First-principles data

RhMnBaP2 (100) (space group I-4m2), 7.8 Å thin film by PBEsol+DMFT → largest lasting moment of a d shell in the paramagnet 3.054 μB, largest instantaneous moment of a d shell 3.284 μB
GaNi2Ti2 (101) (space group P4/mbm), 9.6 Å thin film by LDA → work function 3.71 eV
GaIrY2 (space group P4/mmm) by HSE → density of states within about 0.4 eV of the Fermi level 0.406 states/eV per atom
Ba2PtInO6 (space group Fm-3m), P substituting for O, 1 in 24 by SCAN+rVV10 → density of states within about 0.4 eV of the Fermi level 0.505 states/eV per atom
K4Ag2SbBi (space group Amm2), neutral v_{Sb} defect, supercell size: 32 atoms by GGA-PBEsol (remark: doubtful) → net spin moment of the cell 0.487 μB, largest spin moment on one atom 0.015 μB
Ru2CsAs2 (101) (space group I4/mmm), 15.5 Å thin film by r2SCAN+D3(BJ)-ATM → work function 3.92 eV
ZrHfS2Se2 (space group P21/m), neutral Se_{Hf} defect, 24-site supercell, all Δμ = 0 relative to the elemental phases by LDA (remark: doubtful: it includes the strain energy of another functional's geometry) → defect formation energy 5.18 eV
OsHCl6 (space group C2/m), Tc_{Os} defect, 1/4 substitution by r2SCAN+rVV10 → lattice constant a 6.168 Å, lattice constant b 10.47 Å, lattice constant c 6.058 Å, mean distance from the doped site to its 6 nearest neighbours 2.323 Å, change in volume per atom 0.200 %
ScTlGeBr6 (space group P312), (11-20) surface, 7.0 Å film by GGA-PBEsol → electron affinity 3.79 eV
InZnPS (11-20) (space group R3m), 4.0 Å thin film by HISS (remark: doubtful: it includes the strain energy of another functional's geometry) → surface energy 0.48 J/m2
ordered Hf1.5Zr0.5Rh (space group P4mm), W_{Zr} defect, 1/4 substitution by PET-OMat-S (machine-learned potential) → substitution energy 1.15 eV
Fe2UB6 (space group Immm), Se_{B} defect (3-fold site), 1/18 substitution by TM → density of states within about 0.4 eV of the Fermi level 0.676 states/eV per atom, spin polarisation near the Fermi level 22.93 %, net spin moment of the cell 6.722 μB, largest spin moment on one atom 1.609 μB
delafossite copper aluminum oxide (space group R-3m), Cr_{Al} defect, 1/16 substitution by r²SCAN → substitution energy 2.17 eV
Pd2Pt9V (space group P4/mmm), Au_{Pt} defect (site 4 of 4), 1/36 substitution by r2SCAN+rVV10 → density of states within about 0.4 eV of the Fermi level 1.195 states/eV per atom, spin polarisation near the Fermi level 15.46 %, largest spin moment on one atom 1.479 μB
Sn3Te4 (space group R-3m), As substituting for Sn (site 2 of 2), 1 in 12 by LDA (remark: doubtful: it includes the strain energy of another functional's geometry) → substitution energy 0.67 eV
SnPd7Ge2 (space group I4/mmm) by mBEEF → density of states within about 0.2 eV of the Fermi level 0.348 states/eV per atom
ZrPdAs2 (101) (space group P4/nmm), 14.2 Å thin film by r2SCAN+SOC (remark: doubtful: it includes the strain energy of another functional's geometry) → surface energy 1.17 J/m2
zircon gadolinium vanadate by HSE12s → calculated band gap 4.73 eV
ZrHf4N4 (space group I4/m), neutral v_{N} defect, 36-site supercell, all Δμ = 0 relative to the elemental phases by HSE (remark: doubtful: it includes the strain energy of another functional's geometry) → defect formation energy 3.47 eV
NiCo2Fe2 (100) (space group I4mm), 4.9 Å thin film by HSEsol (remark: doubtful: it includes the strain energy of another functional's geometry) → surface energy 2.44 J/m2
MnNi3Zn2 (space group P-3m1) by MACE-MPA-0 (machine-learned potential) → shear modulus (Hill average) 44.75 GPa, Young's modulus (Hill average) 121.9 GPa, elastic constant C11 266.3 GPa, elastic constant C12 106.3 GPa, elastic constant C13 70.39 GPa, elastic constant C33 299.1 GPa
Nb4N3 (space group Fmmm) by PBEsol+DMFT → calculated band gap 0.00 eV; vs measured: Nb4N3 (tetragonal, I4/mmm): band gap = 0 eV (a metal, no gap)
Al2PdFe (110) (space group P4/mmm), 6.2 Å thin film by BEEF-vdW → density of states within about 0.2 eV of the Fermi level 0.807 states/eV per atom, spin polarisation near the Fermi level -43.28 %, largest spin moment on one atom 1.808 μB
rhombohedral perovskite CuLaO3, Ba_{La} defect, 1/8 substitution by r²SCAN → density of states within about 0.4 eV of the Fermi level 0.218 states/eV per atom